{"formula": "solution-phase reaction SiF(SiH3)3 + HOCl → HCl + SiF(SiH3)2(OSiH3) (solvent: water)", "case": "undissociated molecules at 1 mol/L in pure water, no explicit solvent", "xc": "PBE0-D3(BJ)/SMD//B3LYP-D4", "remark": "checked against only a few measurements", "ΔG of reaction (25 °C) [kJ/mol]": -406.9}